Benchmark for Cu2MnSnTe4 (I-42m)

### Lattice constant c
| source | value | notes |
|---|---|---|
| DFT-PBE | 12.4 Å | calculated |
| DFT-PBEsol | 12.15 Å | calculated |
| lab | 12.098 Å | tetragonal |

### Lattice constant a
| source | value | notes |
|---|---|---|
| DFT-PBEsol | 6.079 Å | calculated |
| DFT-PBE | 6.207 Å | calculated |
| lab | 6.049 Å | tetragonal |